Q: What does PBEsol on HSE06 geometries give for interstitial Co in zinc-blende SiGe (F-43m) (an ordered alloy, charge 0, spin 3/2, about Td symmetry, nucleus: Si with 4 Ge at 2.40 Å, 4.61 Å from the atom with the most spin, mean of 12 alike) (remark: not a gapped ground state in this method; the isotropic part lacks core polarization)?
A: The isotropic ²⁹Si hyperfine coupling a is -2.72 MHz and the axial ²⁹Si hyperfine coupling b (A∥ = a + 2b) is -0.65 MHz.

Q: What does r2SCAN on HSE06 geometries give for a defect pair of a C substitutional on Si and a Ti substitutional on Si in beta-trisilicon tetranitride (#176) (charge -1, spin 1/2, about Cs symmetry, nucleus: Si with 4 N at 1.73 to 1.74 Å, 4.74 Å from the atom with the most spin) (remark: the isotropic part lacks core polarization)?
A: The isotropic ²⁹Si hyperfine coupling a is -7.12 MHz and the axial ²⁹Si hyperfine coupling b (A∥ = a + 2b) is -0.49 MHz.

Task: estimate the r2SCAN on HSE06 geometries result for a defect pair of substitutional Ge and a Cu interstitial in elemental silicon-I (charge 0, spin 1/2, about C2v symmetry, nucleus: Si with 4 Si at 2.35 to 2.39 Å and 1 Cu at 2.42 Å, 2.42 Å from the atom with the most spin, mean of 2 alike) (remark: probably depends on the cell's size; the isotropic part lacks core polarization).
Answer: isotropic ²⁹Si hyperfine coupling a -28.9 MHz and axial ²⁹Si hyperfine coupling b (A∥ = a + 2b) 0.51 MHz

Task: estimate the DD-PBE0 on HSE06 geometries result for a defect pair of a Be substitutional on Si and a P substitutional on C in 4H-carborundum (4H polytype, charge 0, spin 1/2, on the hexagonal site of Si and the quasi-cubic site of C, about C1 symmetry, nucleus: Si with 4 C at 1.86 to 1.90 Å, 4.56 Å from the atom with the most spin) (remark: the isotropic part lacks core polarization).
Answer: isotropic ²⁹Si hyperfine coupling a -9.65 MHz and axial ²⁹Si hyperfine coupling b (A∥ = a + 2b) -2.88 MHz